gas-phase reaction YCp2(NMe2) → YCp2 + NMe2 by a collision-limit estimate on PBE0-D3(BJ) (remark: not checked against measurements) → log10 of the upper limit to the high-pressure-limit rate constant (s⁻¹) at 200 °C -16.9, log10 of the upper limit to the high-pressure-limit rate constant (s⁻¹) at 300 °C -10.4, log10 of the upper limit to the high-pressure-limit rate constant (s⁻¹) at 400 °C -5.9
gas-phase reaction ZrCp(NEtMe)3 → ZrCp(NEtMe)2 + NEtMe by a collision-limit estimate on ωB97M(2)//PBE0-D3(BJ) (remark: not checked against measurements) → log10 of the upper limit to the high-pressure-limit rate constant (s⁻¹) at 200 °C -18.0, log10 of the upper limit to the high-pressure-limit rate constant (s⁻¹) at 300 °C -11.3, log10 of the upper limit to the high-pressure-limit rate constant (s⁻¹) at 400 °C -6.6
the gas-phase reaction NbMeCl4 → NbCl4 + Me by a collision-limit estimate on PBE0-D3(BJ) (remark: not checked against measurements) → log10 of the upper limit to the high-pressure-limit rate constant (s⁻¹) at 200 °C 0.6, log10 of the upper limit to the high-pressure-limit rate constant (s⁻¹) at 300 °C 3.6, log10 of the upper limit to the high-pressure-limit rate constant (s⁻¹) at 400 °C 5.8
gas-phase reaction ZnCl(OCH2CF3) → ZnCl + OCH2CF3 by a collision-limit estimate on ωB97M-V//PBE0-D3(BJ) (remark: not checked against measurements; unsure, as CCSD(T) disagrees) → log10 of the upper limit to the high-pressure-limit rate constant (s⁻¹) at 200 °C -21.2, log10 of the upper limit to the high-pressure-limit rate constant (s⁻¹) at 300 °C -14.2, log10 of the upper limit to the high-pressure-limit rate constant (s⁻¹) at 400 °C -9.3
gas-phase reaction [InI3]2 → 2 InI3 by a collision-limit estimate on ωB97M-V//PBE0-D3(BJ) (remark: not checked against measurements) → log10 of the upper limit to the high-pressure-limit rate constant (s⁻¹) at 200 °C 7.9, log10 of the upper limit to the high-pressure-limit rate constant (s⁻¹) at 300 °C 9.8, log10 of the upper limit to the high-pressure-limit rate constant (s⁻¹) at 400 °C 11.2
gas-phase reaction Mo(C6H6)2 → Mo(C6H6) + C6H6 by a collision-limit estimate on CCSD(T)//PBE0-D3(BJ) (remark: not checked against measurements) → log10 of the upper limit to the high-pressure-limit rate constant (s⁻¹) at 200 °C -21.0, log10 of the upper limit to the high-pressure-limit rate constant (s⁻¹) at 300 °C -14.0, log10 of the upper limit to the high-pressure-limit rate constant (s⁻¹) at 400 °C -9.1
gas-phase reaction Co2(CO)8 → 2 Co(CO)4 by a collision-limit estimate on CCSD(T)//PBE0-D3(BJ) (remark: not checked against measurements; a large T1 diagnostic; the dimer is a loose pair) → log10 of the upper limit to the high-pressure-limit rate constant (s⁻¹) at 200 °C 7.5, log10 of the upper limit to the high-pressure-limit rate constant (s⁻¹) at 300 °C 9.9, log10 of the upper limit to the high-pressure-limit rate constant (s⁻¹) at 400 °C 11.5
gas-phase reaction RhCp(CO)(NCMe) → RhCp(CO) + MeCN, NCMe: acetonitrile by a collision-limit estimate on PBE0-D3(BJ) (remark: not checked against measurements; a ground state's spin is unsure) → log10 of the upper limit to the high-pressure-limit rate constant (s⁻¹) at 200 °C 2.4, log10 of the upper limit to the high-pressure-limit rate constant (s⁻¹) at 300 °C 5.1, log10 of the upper limit to the high-pressure-limit rate constant (s⁻¹) at 400 °C 6.9
gas-phase reaction [Zn(OMe)2]2 → 2 Zn(OMe)2 by a collision-limit estimate on ωB97M-V//PBE0-D3(BJ) (remark: not checked against measurements) → log10 of the upper limit to the high-pressure-limit rate constant (s⁻¹) at 200 °C -0.5, log10 of the upper limit to the high-pressure-limit rate constant (s⁻¹) at 300 °C 2.8, log10 of the upper limit to the high-pressure-limit rate constant (s⁻¹) at 400 °C 5.1
the gas-phase reaction YCl3(py) → YCl3 + pyridine, py: pyridine by a collision-limit estimate on r²SCAN-D4//PBE0-D3(BJ) (remark: not checked against measurements) → log10 of the upper limit to the high-pressure-limit rate constant (s⁻¹) at 200 °C 0.6, log10 of the upper limit to the high-pressure-limit rate constant (s⁻¹) at 300 °C 3.6, log10 of the upper limit to the high-pressure-limit rate constant (s⁻¹) at 400 °C 5.7
gas-phase reaction In(SiMe3)3 → In(SiMe3)2 + SiMe3 by a collision-limit estimate on PBE0-D3(BJ) (remark: not checked against measurements) → log10 of the upper limit to the high-pressure-limit rate constant (s⁻¹) at 200 °C -7.3, log10 of the upper limit to the high-pressure-limit rate constant (s⁻¹) at 300 °C -2.6, log10 of the upper limit to the high-pressure-limit rate constant (s⁻¹) at 400 °C 0.7
the gas-phase reaction V(O)H3 → V(O)H2 + H by a collision-limit estimate on ωB97M(2)//PBE0-D3(BJ) (remark: not checked against measurements) → log10 of the upper limit to the high-pressure-limit rate constant (s⁻¹) at 200 °C -7.8, log10 of the upper limit to the high-pressure-limit rate constant (s⁻¹) at 300 °C -3.5, log10 of the upper limit to the high-pressure-limit rate constant (s⁻¹) at 400 °C -0.4